First-principles data

C10H12O8 (space group P-1) by r²SCAN50 -> computed smallest valence-to-conduction band gap at the same k-point 7.832 eV
KLaTe4 (space group P4/nbm) by r²SCAN -> computed band-gap energy 0.7 eV
RbNaAg2Se2 (space group C2/m) by PBEsol -> aggregate shear-wave velocity VS 1.197 km/s, θD^el 123.8 K
AuLi2 (space group Immm) by MS-PBEl -> computed band-gap energy 0.0 eV